Simulation summary

amorphous InGaZnO<sub>4</sub>, O atom (of a hydroxyl; neighbours Zn at 2.08 Å (which has 4 O), Ga at 2.13 Å (5 O), In at 2.18 Å (5 O); H at 0.974 Å; 0.97 Å from the defect) at interstitial H (charge +1; as a hydroxyl; nearest metals Zn at 2.5 Å, Ga at 2.5 Å, In at 2.6 Å, In at 3.4 Å and In at 3.4 Å), 1 eV broadening, energy scale calibrated to ZnO's measured peak by r²SCAN with a full core hole (remark: such values missed their lab check; a learned potential made the glass) -> onset of the O K-edge absorption (where the cross-section reaches 0.25 Mb) 533.74 eV, centroid of the O K-edge absorption (over 528 to 548 eV) 539.31 eV, peak energy of the O K-edge absorption (1st of 2 peaks) 536.2 eV, peak energy of the O K-edge absorption (2nd of 2 peaks) 539.2 eV